## O-substituted InP (F-43m, 1.56% O occupancy on the P site, 3.1×10²⁰ cm⁻³), periodic array of neutral dopants, at the undoped r2SCAN+rVV10 lattice, no spin-orbit coupling
LAK on r2SCAN geometries results
remark: not checked against measurements
conduction band velocity renormalization v/v_undoped at the nominal Fermi level for one electron per dopant (corrected for Brillouin-zone folding): 0.58
Bloch spectral weight of the unfolded CB where EF would lie if each dopant donated one electron: 82 %
O-derived fraction of the conduction band (CB) at the nominal Fermi level for one electron per impurity: 2.0 %
replaced-atom character of the undoped conduction band at the energy corresponding to a filling of one electron per dopant: 0.6 %

## Cu(111) (clean surface), reaction HfCp(NMe2)3 → Hf(C5H5)(NMe2)2* + NMe2* (HfCp(NMe2)3 = (cyclopentadienyl)tris(dimethylamido)hafnium) at a full inhibitor layer of benzotriazole (bound by benzotriazole → C6H4N3* + ½ H2; 4.7 per nm²), less one molecule per cell,, 1.48 nm² cell
rev-vdW-DF2//r2SCAN+rVV10 results
remark: not checked against measurements; a surface atom is drawn up, over an unknown barrier; from a constrained structure, not a true saddle; the inhibitors move aside, over an unknown barrier
ETS − E(separated reactants): 2.30 eV
activation energy Ea referenced to the adsorbed state: 2.98 eV
TS energy on the inhibited surface relative to that on the uninhibited surface, each at its best site: 2.50 eV

## Si(111), with one OH on each top Si atom, etch step (*Si)3Si(OH) + HBr(g) → (*Si)3SiBr + H2O(g) (HBr replacing OH), 1.15 nm² cell
r2SCAN+rVV10 results
remark: not checked against measurements
net energy change from isolated reactants to isolated products: -0.29 eV
reaction energy before product desorption (relative to isolated reactants): -0.53 eV
energy required to desorb the volatile reaction product: 0.24 eV

## a-In–Ga–Zn–O with cation ratio In:Ga:Zn = 2:1:1, Zn atom (bonded to 3 O; to 4 O without the defect; 2.26 Å from the defect) at an O vacancy (charge 0; the missing O was bonded to 2 In and 2 Zn; nearest metals In at 1.3 Å, In at 1.8 Å, Zn at 2.3 Å, Zn at 2.7 Å and Ga at 3.5 Å)
DFT (r2SCAN) results
remark: not checked against measurements; a learned potential made the glass; includes a lasting rearrangement of the glass; with the core hole its sign may differ
Zn 1s XPS binding energy shift (initial-state approximation) referenced to the mean of all Zn sites in the defect-free film: 0.68 eV
initial-state Zn 1s core-level binding energy shift relative to the same atom in the defect-free structure: 0.76 eV

## gaseous IrMe2, name: dimethyliridium
ωB97M-V//ωB97X-D3(BJ) results
remark: a ground state's spin is unsure
energy of the optimised anion relative to the vertically formed anion: -0.02 eV

## MoO2Br* → MoO2* + Br* on Mo(110)
optB88-vdW//rev-vdW-DF2 results
remark: this method puts whole depositions too far uphill
reaction energy with each species adsorbed separately: -0.51 eV

## gas-phase ion-pair formation e⁻ + SiCl2(NCMe) → SiCl(NCMe)⁺ + Cl⁻ + e⁻, NCMe: acetonitrile
ωB97M-V//ωB97X-D3(BJ) results
remark: not checked against measurements
thermochemical reaction threshold ΔE(0 K): 6.52 eV

## F/a-Al2O3 at 7.2 F atoms nm⁻², surface F atom (bonded to Al, and to Ga of the adsorbate; 0.5 Å below the adsorbate-free surface's top heavy atom) beside reacted GaMe3 (split into C2H6Ga (on F) and CH3 (on Al)), coverage 0.90 per nm²
r2SCAN+rVV10 results
remark: one small patch, and a learned potential made the glass; the surface is metastable, as it has a lower form; other products may be lower
r(F-Al): 1.77 angstrom
length of the F-Ga bond to the adsorbed species: 1.96 angstrom

## RhF6 + 3/4 Si2H6 → Rh + 3/2 SiF4 + 9/4 H2 (solid Rh, all other species gaseous)
ωB97M-V with measured sublimation enthalpies results
remark: this method missed its lab check
ΔrH(298 K): -18.75 eV

## SiH3(NMe2) adsorbed on bare α-MoO3(010), coverage 0.77 per nm², intact
RPBE-D3//r2SCAN+rVV10 results
remark: not checked against measurements; the gap nearly closes, so it's sensitive to the cell and method; at best metastable, as a reacted form is lower in r2SCAN+rVV10
adsorbate binding energy Eb (more negative = stronger binding): -0.48 eV

## SiH2Br on the Mo/Si-terminated (110) surface of tetragonal MoSi2
rev-vdW-DF2 results
remark: some starts fell apart, so it may be short-lived
d_min(Si–Mo), adsorbate Si to surface Mo: 2.52 angstrom
d_min(Br–Mo), adsorbate Br to surface Mo: 2.77 angstrom
r(Si–H) within the adsorbate: 1.50 angstrom
r(Si–Br) within the adsorbate: 2.59 angstrom

## a-ZrSiO4, reaction Si-O + H2O → Si-OH + H-O of one molecule with one Si-O bond, at one 1.64 Å bond picked as typical, with the attacked Si bonded to 4 O, and the leaving O to 1 Si and 2 Zr at angles of 113° and 132° to the bond
PBE0-D3(BJ) on r2SCAN+rVV10 geometries results
remark: the same calculation in r2SCAN+rVV10 missed its lab check on reaction energies; a learned potential made the glass; other bonds change too; the search is unsure in glasses with a metal
ΔE_rxn (vs. free molecule + empty glass, negative = favourable): 0.19 eV

## monoclinic HfO2 (P21/c), interstitial N, charge 0, spin 1/2, about C1 symmetry, nucleus: N with 1 O at 1.39 Å and 3 Hf at 2.19 to 2.77 Å, part of the defect and with the most spin
r2SCAN on HSE06 geometries results
remark: in a test radical the isotropic part was over 25% off the all-electron value
¹⁴N isotropic hyperfine coupling constant: 47.1 MHz
¹⁴N dipolar HFCC A_dip (A∥ = A_iso + 2A_dip): 38.3 MHz

## gaseous SiMe3Br⁺, doublet, cation of: bromotrimethylsilane
ωB97X-D3(BJ) results
Hirshfeld atomic charge of Si: 0.47 e
least positive Hirshfeld (stockholder) charge on one coordinated methyl group: 0.07 e
Hirshfeld charge per methyl ligand (most positive value): 0.30 e
Hirshfeld atomic charge of Br: 0.10 e
Hirshfeld Nα − Nβ for the Si atom: 0.13
minimum Hirshfeld spin population on a single methyl ligand: 0.04

## (Lu,Ta)-codoped Hf0.5Zr0.5O2 in the non-polar Pbcn phase, with Lu on 12.5% and Ta on 12.5% of cation sites, stress-free, one quasi-random Hf12Zr12Lu4Ta4O64 cell
r2SCAN+rVV10 results
cell volume per cation: 36.79 Å^3

## reaction FeCl(CO)2(g) + e⁻ → Fe(CO)2⁺(g) + Cl(g) + 2e⁻
ωB97M-V//ωB97X-D3(BJ) results
remark: not checked against measurements; a ground state's spin is unsure
thermochemical reaction threshold ΔE(0 K): 10.56 eV

## IrAl(110), Al/Ir-terminated: cyclo[C(CCH)CCHCHCH]* → cyclo[C(CC)CCHCHCH]* + H*
RPBE//rev-vdW-DF2 results
Ea from the adsorbed reactant: 1.53 eV

## bare W(110), bis(acetylacetonato)dioxomolybdenum adsorbed, 1.48 nm² cell
optB88-vdW//r2SCAN+rVV10 results
remark: not checked against measurements; the adsorbed molecule has a nearly broken bond
adsorption energy for molecular (undissociated) adsorption, negative if favorable: -5.24 eV

## 2H-molybdenum(IV) sulfide (P6_3/mmc), aluminum incorporated on the molybdenum sublattice (Al_{Mo})
DD-RSH-CAM results
remark: this method missed its lab check on levels
zero-phonon line for electron capture in charge state 0: 1.12 eV
structural relaxation energy after a defect of charge 0 captures an electron: 0.03 eV
PL band maximum ħω_max for radiative capture of a CBM electron in charge state 0: 1.10 eV
PL band width W(300 K) for electron capture by the 0 state: 0.08 eV

## trimolybdenum silicide (Mo3Si) (Pm-3n), O trapped at a vacancy of Mo
PBEsol on rescaled r2SCAN geometries results
remark: not checked against measurements
log₁₀(N_vac/N_host) for a trapped O fraction of 0.5 at T = 100 °C: -29.8
log₁₀(N_vac/N_host) for a trapped O fraction of 0.5 at T = 400 °C: -16.8
log₁₀(N_vac/N_host) for a trapped O fraction of 0.5 at T = 800 °C: -10.8

## (112)[1-10] STGB in rutile SnO2
DFT (PBEsol) results
remark: from thin grains and few k-points, so it can be tenths of an eV off
highest occupied level minus bulk valence band maximum: 0.21 eV
lowest unoccupied level with respect to the bulk conduction band bottom: -0.15 eV

## gaseous SnF3I, name: trifluoroiodotin
B2GP-PLYP-D3(BJ)//ωB97X-D3(BJ) results
remark: not checked against measurements
vertical IE: 11.11 eV
adiabatic ionization energy (AIE): 10.61 eV
adiabatic EA: 2.65 eV

## gas-phase dissociative ionization e⁻ + Si(tBu)Cl2 → Si(tBu)Cl + Cl⁺ + 2 e⁻
r2SCAN-D4//ωB97X-D3(BJ) results
remark: not checked against measurements
thermochemical reaction threshold ΔE(0 K): 16.79 eV

## CH2CHCH2/RhSi(011) (MnP-type, Si-terminated, axes b < a < c)
r2SCAN+rVV10//rev-vdW-DF2 results
remark: the same calculation in rev-vdW-DF2 missed its lab check
formation energy (reference species: CH4(g), H2(g)): 2.38 eV

## ZrB2 (P6/mmm), AlB2-type structure, in shear on (0001) along [2-1-10], other stresses relaxed
DFT (r2SCAN) results
remark: past the first instability in r2SCAN
bond distance r_Zr–B (bond with the largest elongation, shear strain 24.5%): 2.921 angstrom
bond distance r_Zr–B (bond with the largest elongation, shear strain 28%): 2.984 angstrom
bond distance r_Zr–B (bond with the largest elongation, shear strain 31.5%): 3.049 angstrom
bond distance r_Zr–B (bond with the largest elongation, shear strain 35%): 3.114 angstrom

## iridium (Ir) (Fm-3m), single vacancy (V_{Ir})
LAK + defect scattering theory results
Δρ0/c in the dilute limit: 4.60 μΩ cm per at.%

## the reaction NH3* → NH2* + H* on Pt(111)
r2SCAN+rVV10//rev-vdW-DF2 results
remark: the same calculation in rev-vdW-DF2 missed its lab check
Ea from the adsorbed reactant: 1.41 eV
Ea,app (from the gas-phase reactant): 0.05 eV

## 4H-SiC (P63mc), vacancy of Si next to a vacancy of Si, on the quasi-cubic site of Si and the quasi-cubic site of Si, net spin 3 μB at charge -1 and 4 μB at charge -2
DD-r2SCAN results
remark: the same atoms are lower as another defect; the spin is unsure; the pair isn't bound at some charges
mass-weighted displacement ΔQ between charge states -1 and -2: 3.44 amu^½ Å
maximum atomic displacement between charge states -1 and -2: 0.47 angstrom

## Y,Ti-codoped m-ZrO2 (P21/c), 12.5% Y and 6.25% Ti per cation site, compensating V_O on 3.12% of O sites, stress-free, one quasi-random Zr26Y4Ti2O62 cell
hybrid DFT (HSE06) results
remark: not checked against measurements
shortest pseudocubic lattice parameter: 5.196 angstrom
intermediate pseudocubic lattice parameter: 5.210 angstrom
long-axis lattice parameter of the pseudocubic cell: 5.333 angstrom

## the fcc Cu(111) / about 10 Å of melt-quenched W2C / fcc Cu(111) junction, mean of 3 small samples, listed from the bottom up, close-packed rows parallel, the two leads twinned
r2SCAN + Landauer transport results
remark: this method missed its lab check on sharp joins of pure metals; a learned potential made the glass
area-normalized resistance: 2.40 fΩ m²

## amorphous InGaZnO4, O atom (bonded to 1 In, 1 Ga and 1 Zn; 3.53 Å from the defect) at interstitial H (charge -1; as H on metal; nearest metals Zn at 1.6 Å, Zn at 1.8 Å, In at 2.7 Å, In at 2.7 Å and Zn at 3.2 Å)
HSE06 on r2SCAN geometries results
remark: such values missed their lab check; a learned potential made the glass; usually not the lowest form at this charge; includes a lasting rearrangement of the glass; the sign means little, as η is near 1
¹⁷O quadrupolar coupling constant C_Q: 4.25 MHz

## aqueous [Ti(C6H5O2)(OH)(H2O)4]²⁺, octahedral, singlet, ligand bound by 1 phenolic O, protonated at phenolic O; ligand, in any protonation state: catecholate
ωB97M-V/SMD//B3LYP-D4 with no outer waters results
Wiberg bond order from Ti to the ligand's phenolic O: 1.12
WBI of the Ti–O(hydroxide) bond: 1.19
smallest WBI between Ti and a coordinated water molecule: 0.33
highest WBI among the Ti–H2O bonds: 0.41